First-principles data

formula & symmetry & case & functional & mean atomic volume [A^3/atom] \\
\hline
MnFe$_{2}$ & Cmcm & (100) in-plane biaxial strain of +2.4% & PET-OMat-S (machine-learned potential) & 11 \\